Computed values

Pb7Sn3 (No. 12); PET-OMat-S (machine-learned potential); cell volume per atom: 30.9 Å³/atom
LuZr2NbO8 (No. 82); SevenNet-0+D3(BJ) (machine-learned potential); cell volume per atom: 11.6 Å³/atom
Mo3S3Se2Te (No. 156); GFN1-xTB (tight binding) (remark: doubtful: it relaxed to a cell whose proportions differ from the given one's by over 8%); cell volume per atom: 18.6 Å³/atom
RhIr2 (No. 164); r2SCAN+rVV10; cell volume per atom: 13.9 Å³/atom